DFT results

K2 P1 Rb1 in Pm$\bar{3}$m | r2SCAN+SOC (remark: doubtful: it includes the strain energy of another functional's geometry) | total energy with respect to the Fm$\bar{3}$m-ordered phase: 230.2 meV atom⁻¹
Hf1 Se6 Ti2 in C2/m, under biaxial strain of -2.4% in the (001) plane | v2-sregTM | D(E) averaged from about 0.2 eV below to about 0.2 eV above E$_{F}$: 0.106 states/eV per atom